Calculated properties

* Fe3Al3Sn2 (space group #2): r2SCAN meta-GGA density ρ 6.48 g cm⁻³, decomposition energy (negative if stable) 244 meV atom⁻¹, cohesive energy Ec 3.85 eV atom⁻¹, DOS(EF) 0.34 per eV per atom
* CaMg7Zn56O64 (space group #8): r2SCAN meta-GGA density ρ 5.35 g cm⁻³, decomposition energy (negative if stable) 16 meV atom⁻¹, cohesive energy Ec 3.97 eV atom⁻¹
* Sr2Rh3Zn (space group #166): r2SCAN+rVV10 density ρ 8.09 g cm⁻³, decomposition energy (negative if stable) -12 meV atom⁻¹, cohesive energy Ec 4.19 eV atom⁻¹, DOS(EF) 0.53 per eV per atom
* HgTe (space group #216): r2SCANh density ρ 7.75 g cm⁻³, decomposition energy (negative if stable) -234 meV atom⁻¹; vs measured: density = 8.07 g/cm³ (coloradoite, natural mineral)
* Rh3Sn2 (space group #164): r2SCAN meta-GGA density ρ 10.19 g cm⁻³, decomposition energy (negative if stable) 72 meV atom⁻¹, cohesive energy Ec 4.92 eV atom⁻¹, DOS(EF) 0.28 per eV per atom
* ScW2 (space group #227): r2SCAN meta-GGA density ρ 12.42 g cm⁻³, decomposition energy (negative if stable) 86 meV atom⁻¹, cohesive energy Ec 6.57 eV atom⁻¹, DOS(EF) 1.03 per eV per atom
* Co3Al2Si (space group #123): r2SCAN meta-GGA density ρ 6.50 g cm⁻³, decomposition energy (negative if stable) 10 meV atom⁻¹, cohesive energy Ec 4.86 eV atom⁻¹, DOS(EF) 0.34 per eV per atom
* La4O4S3 (space group #38): r2SCAN+rVV10 density ρ 5.45 g cm⁻³, decomposition energy (negative if stable) 3 meV atom⁻¹, cohesive energy Ec 6.60 eV atom⁻¹
* Pa2PtAl3 (space group P63/mmc): r2SCAN meta-GGA density ρ 10.81 g cm⁻³, decomposition energy (negative if stable) -23 meV atom⁻¹, cohesive energy Ec 5.54 eV atom⁻¹, DOS(EF) 0.93 per eV per atom
* Sn2Te5 (space group C2/m): r2SCAN meta-GGA density ρ 6.46 g cm⁻³, decomposition energy (negative if stable) 51 meV atom⁻¹, cohesive energy Ec 2.66 eV atom⁻¹, DOS(EF) 0.23 per eV per atom
* Cr7TiO12 (space group #1): r2SCAN meta-GGA density ρ 5.14 g cm⁻³, decomposition energy (negative if stable) 17 meV atom⁻¹, cohesive energy Ec 5.67 eV atom⁻¹
* SbTe2Se6 (space group #12): r2SCAN+rVV10 density ρ 5.74 g cm⁻³, decomposition energy (negative if stable) 35 meV atom⁻¹, cohesive energy Ec 2.72 eV atom⁻¹, DOS(EF) 0.29 per eV per atom
* MnZr(BO3)2 (space group R-3): r2SCAN+U density ρ 4.20 g cm⁻³, decomposition energy (negative if stable) 9 meV atom⁻¹
* Dy3CrO6 (space group R-3): r2SCAN meta-GGA density ρ 7.89 g cm⁻³, decomposition energy (negative if stable) 33 meV atom⁻¹
* HfSi2O6 (space group #15): r2SCAN meta-GGA density ρ 4.66 g cm⁻³, decomposition energy (negative if stable) 78 meV atom⁻¹, cohesive energy Ec 6.87 eV atom⁻¹
* ThRuAsN (space group P4/nmm): r2SCAN meta-GGA density ρ 9.74 g cm⁻³, decomposition energy (negative if stable) -165 meV atom⁻¹, cohesive energy Ec 6.32 eV atom⁻¹, DOS(EF) 0.25 per eV per atom